Simulation summary

We ran r2SCAN with the coupling to phonons on Rh2Cu (space group P-3m1) and found that its linear specific heat coefficient γel (r2SCAN, incl. any SOC correction) is 8.07 mJ/(mol K²). We ran Boltzmann equation in r2SCAN+U, with Te's mass set to 61 on GaCrTeO6 (space group P42nm, No. 102) (temperature: 300, mass of: Te, mass: 61.0) (remark: without scattering by spins) and found that its r2SCAN+U Boltzmann-transport lattice thermal conductivity κ_lat at 300 K, averaged over x, y and z, with the mass of one element artificially changed is 27.24 W m-1 K-1, its lattice thermal conductivity along the most conductive direction at 300 K from the Boltzmann transport equation (r2SCAN+U, atomic mass of one element changed) is 30.56 W m-1 K-1, its κ_lat along the lowest-conductivity axis (T = 300 K, BTE, r²SCAN+U, mass of one atomic species changed) is 25.57 W m-1 K-1, its r²SCAN+U Boltzmann-transport phonon thermal conductivity anisotropy factor (maximum/minimum) at 300 K with one element's atomic mass altered is 1.20, its average κL without isotope scattering at 300 K (r2SCAN+U BTE, one element's mass changed) is 27.78 W m-1 K-1 and its r²SCAN+U phonon BTE thermal conductivity in the a direction at 300 K with a modified mass for one atomic species is 25.57 W m-1 K-1. When Ra10(PO4)6S (space group P-3, No. 147) is calculated with TASK, the calculated band-gap energy is 5.18 eV. When Mg6GaGe2 (space group Immm, No. 71) is calculated with r2SCAN, the ρ is 3.07 g/cm3, the formation energy with respect to competing phases is 31 meV atom⁻¹, the cohesion energy is 2.58 eV per atom and the total density of states (TDOS) at EF is 0.26 per eV per atom. When La3ZrPd12 (space group Im-3m, No. 229) is calculated with r2SCAN, the mean atomic volume is 17.9 A^3/atom. When Ca2N (dicalcium nitride) (space group R-3m, No. 166) is calculated with phonons alone in r2SCAN, at 300 K, the r2SCAN electron mean free path at 300 K, including any spin-orbit correction is 34.2 nm and the phonon contribution to the electrical resistivity at 300 K at the r2SCAN level, with any spin-orbit coupling (SOC) correction included is 9.82 uOhm cm. We ran r2SCAN on a (312)-oriented surface of Ta2Ga (space group I4/mcm, No. 140) and found that its vacuum work function is 4.34 eV. We ran r2SCAN+U with the gap of VASP's G0W0@r2SCAN, with independent particles on delafossite AgFeO2 (space group R-3m) (gap: G0W0, wavelength: 248, period: 100, width: 30, height: 150) and found that its index of refraction of the film at 248 nm is 2.40 and its film extinction coefficient at 248 nm is 1.88.